Simulation summary

Crystal; Case; Functional; Remark; Stable charge with the Fermi level at the VBM of Al0.25Ga0.75N [e]; Stable charge with the Fermi level at the CBM of Al0.25Ga0.75N [e]
Ga dangling bond with three N back-bonds and added NH₂ near the Si₃N₄ interface on the polar faces of Al₀.₂₅Ga₀.₇₅N; 0.6 Å inside Al₀.₂₅Ga₀.₇₅N from interface 1, where its (0001) metal face meets Si₃N₄; HISS; "one site in one model; shallow levels aren't counted; a lower structure may be missing; the passivant also bonds to other atoms; the carrier is trapped on other atoms nearby; its depth differs with its charge"; 2; 0.00